| Compound | Space group | Case | Method | Calculated Eg [eV] |
|---|---|---|---|---|
| Rb2PtBr6 | Fm-3m | on the lattice of Rb2PtCl6 | DD-r2SCANH | 2.61 |
| triclinic Ba4Y3BiO10 | P1 | - | LDA | 3.05 |